DFT results

Compound, Symmetry, Method, Magnetic moment [μB/atom]
ZrSn3O8, P2/m, r²SCAN, 0.0